Simulation summary

Q: What does r2SCAN with semicore states give for a Zn atom (bonded to 4 O at 1.92 to 1.99 Å) in amorphous InGaZnO4 (cooled at 270 K/ps) (defect-free, quenched sample 7) (remark: such values missed their lab check; a learned potential made the glass)?
A: The ⁶⁷Zn quadrupole coupling constant (C_Q) is 17.3 MHz.